## Sc2InIrO8 in Cmmm, T = 300 K
r2SCAN results
κph: 10 W m-1 K-1
isotopically pure lattice thermal conductivity: 10 W m-1 K-1
κph with boundary scattering for 100 nm grains: 6.2 W m-1 K-1
phonon thermal diffusivity: 3.8 mm²/s
constant-volume heat capacity: 2.64 MJ/(m³ K)
heat-capacity-weighted phonon–phonon linewidth in per cent of frequency: 2.1